RS-DDH predicts that monoclinic C$_{4}$H$_{3}$Cl$_{2}$NS [P2$_{1}$/c] (P = 1.5 GPa) has a calculated band gap of 5.37 eV. r²SCAN predicts that Fe3N2 [I4/mmm] has a calculated band gap of 0.00 eV. DSH gives tetragonal Zr$_{2}$N$_{2}$O [I4/mmm] ((100) biaxial strain, ε = +3%) a calculated band gap of 3.59 eV. v2-sregTM gives monoclinic SnGe$_{5}$ [P2$_{1}$/m] ((001) biaxial strain, ε = +1.5%) a calculated band gap of 0.00 eV. BEEF-vdW gives BeHg3TeS3 [Amm2] a calculated band gap of 0.00 eV. BLYP predicts that CoPd5 [Cmmm] (at 2.5 GPa) has a calculated band gap of 0.00 eV. HSE predicts that cubic Ca$_{8}$Pt [Fm$\bar{3}$m] has a calculated band gap of 0.00 eV. HSE gives TiMo2Pt2Al4 [C222] (at 4 GPa) a calculated band gap of 0.00 eV. HSEsol gives FeBiTe [P21/c] (on the lattice of FeSbTe) a calculated band gap of 0.71 eV. HSE gives hexagonal Ba$_{2}$AuCuP$_{2}$ [P$\bar{6}$m2] (P = 6 GPa) a calculated band gap of 0.00 eV. PBEsol+DMFT predicts that tetragonal CoRhAu [P4/nmm] has a calculated band gap of 0.00 eV. GLLB-SC predicts that In2Al3N5 [C2/m] (+2% biaxial strain in the (001) plane) has a calculated band gap of 3.27 eV. r²SCAN+D3(BJ) predicts that Bi3SbS2Te4 [R3m] has a calculated band gap of 0.82 eV. SOGGA11-X predicts that Hg4STe3 [P-43m] (-1.5% biaxial strain in the (001) plane) has a calculated band gap of 1.30 eV. HSE gives Au2CuZn [P4/mmm] a calculated band gap of 0.00 eV. GW (G0W0@HSE06) gives monoclinic SbGa$_{3}$Se$_{6}$ [P2$_{1}$/m] (in the SbAs$_{3}$Se$_{6}$ lattice) a calculated band gap of 1.65 eV. r²SCAN predicts that cubic BaPtZn$_{3}$ [Pm$\bar{3}$m] has a calculated band gap of 0.00 eV. HSE gives Mn2Ga5 [P4/mbm] a calculated band gap of 0.00 eV. MGGAC gives monoclinic Sr$_{2}$PbB$_{3}$P$_{3}$O$_{15}$ [C2] (+2% [100] uniaxial strain) a calculated band gap of 5.88 eV. r²SCAN gives Co2PtNi [Pmma] a calculated band gap of 0.00 eV. HSE gives monoclinic AgCd$_{2}$AlSe$_{4}$ [Cm] a calculated band gap of 1.23 eV. HSEsol gives Ca5CrNi2O8 [P4/mmm] a calculated band gap of 0.00 eV. sX-LDA gives triclinic ReSeTe [P$\bar{1}$] a calculated band gap of 0.54 eV. r²SCAN+rVV10 predicts that trigonal discandium carbide (Sc$_{2}$C) [P$\bar{3}$m1] has a calculated band gap of 0.00 eV.